Simulation summary

formula  system  theory  remark  log10 of the equilibrium fractional coverage by the intact molecule, ignoring reactions (250 °C)
amorphous SiO2 with 4.1 OH per nm²  benzaldehyde adsorbed, 1.45 nm² cell, gas at 10 Pa  transition-state theory on r2SCAN+rVV10  not checked against measurements; one patch of a glass that a learned potential made; the slab has a lower form  -2.3